With optB88-vdW//r2SCAN+rVV10, we obtain for H2 adsorbed on a full inhibitor layer of butanal (bound by butanal → C4H7O* + ½ H2; 3.8 per nm²) on clean Ru(0001) (slab cell with a surface area of 1.57 nm²) (remark: r2SCAN+rVV10 missed its lab check on layers' densities and losses; includes a rearrangement of the surface; the adsorbed molecule has a nearly broken bond) a molecular adsorption energy (negative if bound) of -0.10 eV.

With HSE06-D3(BJ)//r2SCAN+rVV10, we obtain for tricarbonyl(cycloheptatriene)molybdenum adsorbed on a full inhibitor layer of ethanol (bound by EtOH + OH* → C2H5O* + H2O; 5.4 per nm²) on amorphous Al2O3 surface bearing 7.2 OH groups per nm² (slab cell with a surface area of 1.11 nm²) (remark: not checked against measurements; one patch of a glass that a learned potential made; the slab has a lower form) a molecular adsorption energy (negative if bound) of -0.66 eV.

With r2SCAN+rVV10, we obtain for acetic acid adsorbed on bare Mo(110) (1.12 nm² cell) (remark: the adsorbed molecule has a nearly broken bond) a molecular adsorption energy (negative if bound) of -1.94 eV.

Calculations on (cyclopentadienyl)tris(dimethylamido)hafnium adsorbed on a full inhibitor layer of benzotriazole (bound by benzotriazole + OH* → C6H4N3* + H2O; 2.1 per nm²) on amorphous SiO2 surface bearing 4.1 OH groups per nm² (slab cell with a surface area of 1.45 nm²) with rev-vdW-DF2//r2SCAN+rVV10 (remark: not checked against measurements; one patch of a glass that a learned potential made; the slab has a lower form) yield a molecular adsorption energy (negative if bound) of -0.91 eV.

With rev-vdW-DF2//r2SCAN+rVV10, we obtain for tricarbonyl(trimethylenemethane)ruthenium adsorbed on a full inhibitor layer of trimethoxy(propyl)silane (bound by Si(nPr)(OMe)3 + H* → SiC5H13O2* + CH4O; 1.6 per nm²), less one molecule per cell, on amorphous Ta2O5 surface bearing 4.7 OH groups per nm² (slab cell with a surface area of 1.27 nm²) (remark: not checked against measurements; one patch of a glass that a learned potential made; the slab has a lower form) a molecular adsorption energy (negative if bound) of -0.58 eV.

Calculations on trimethylaluminium adsorbed on clean W(110) (slab cell with a surface area of 1.13 nm²) with RPBE//r2SCAN+rVV10 (remark: not checked against measurements) yield a molecular adsorption energy (negative if bound) of -0.54 eV.

Calculations on tetrakis(dimethylamido)hafnium adsorbed on a full inhibitor layer of acetic acid (bound by AcOH + NH2* → C2H3O2* + NH3; 4.3 per nm²), less one molecule per cell, on amorphous Si3N4 with 4.3×10¹⁴ cm⁻² NH2 and 4.3×10¹⁴ cm⁻² NH (slab cell with a surface area of 1.16 nm²) with rev-vdW-DF2//r2SCAN+rVV10 (remark: not checked against measurements; one patch of a glass that a learned potential made; the slab has a lower form) yield a molecular adsorption energy (negative if bound) of -0.94 eV.

With optB88-vdW//r2SCAN+rVV10, we obtain for methoxo(methyl)bis(methylcyclopentadienyl)hafnium adsorbed on a full inhibitor layer of pyridine (bound by pyridine → C5H4N* + ½ H2; 4.7 per nm²) on clean Cu(111) (slab cell with a surface area of 1.48 nm²) (remark: not checked against measurements) a molecular adsorption energy (negative if bound) of -0.89 eV.

Calculations on trimethylindium adsorbed on clean (100) surface of TiN (slab cell with a surface area of 1.16 nm²) with RPBE//r2SCAN+rVV10 (remark: not checked against measurements) yield a molecular adsorption energy (negative if bound) of 0.17 eV.

With r2SCAN+rVV10, we obtain for MoCl5 adsorbed on a full inhibitor layer of acetic acid (bound by AcOH + OH* → C2H3O2* + H2O; 4.5 per nm²), less one molecule per cell, on hydroxylated monoclinic ZrO2(-111) with 4.5 bridging OH nm⁻² (slab cell with a surface area of 1.33 nm²) (remark: not checked against measurements) a molecular adsorption energy (negative if bound) of -0.99 eV.

With optB88-vdW//r2SCAN+rVV10, we obtain for (cyclopentadienyl)tris(dimethylamido)hafnium adsorbed on a full inhibitor layer of butylamine (bound by BuNH2 + OH* → C4H10N* + H2O; 4.2 per nm²) on amorphous HfO2 surface bearing 6.7 OH groups per nm² (slab cell with a surface area of 1.19 nm²) (remark: not checked against measurements; one patch of a glass that a learned potential made) a molecular adsorption energy (negative if bound) of -1.12 eV.

Calculations on tricarbonyl(trimethylenemethane)ruthenium adsorbed on a full inhibitor layer of acetylacetone (enol) (bound by Hacac + OH* → C5H7O2* + H2O; 2.8 per nm²) on Cu2O(100) with 5.6 bridging OH per nm² (a model of copper's native oxide) (1.43 nm² cell) with r2SCAN+rVV10 (remark: not checked against measurements) yield a molecular adsorption energy (negative if bound) of -0.42 eV.